Computed values

Q: What does r2SCAN meta-GGA give for hexagonal ZnO (P63mc) with Y substituting for 2.78% of the Zn atoms (1.2×10²¹ cm⁻³) (r2SCAN cell size and shape kept as before doping, periodically spaced neutral dopants, local point group 3m) (remark: not checked against measurements)?
A: The average Y nearest-neighbor distance is 2.129 angstrom, the min. NN distance of Y is 2.121 angstrom, the longest bond length around Y is 2.153 angstrom, the off-centre displacement of yttrium is 0.08 angstrom and the mean nearest-neighbour distance at the substitution site in the pristine host is 1.973 angstrom.

Q: What does r2SCAN meta-GGA give for hexagonal ZnO (P63mc) with Y substituting for 6.25% of the Zn atoms (2.6×10²¹ cm⁻³) (r2SCAN cell size and shape kept as before doping, periodically spaced neutral dopants, local point group 3m) (remark: not checked against measurements)?
A: The average Y nearest-neighbor distance is 2.115 angstrom, the min. NN distance of Y is 2.106 angstrom, the longest bond length around Y is 2.140 angstrom, the off-centre displacement of yttrium is 0.05 angstrom and the mean nearest-neighbour distance at the substitution site in the pristine host is 1.973 angstrom.